First-principles data

At the DFT (r2SCAN) level, Ag3 As11 (Cm) (ε_biax = -2% in the (001) plane) (remark: doubtful: a label or description may not fit the structure that was computed) shows a mean in-plane stress σ_∥ (positive = tensile) of -1.444 GPa.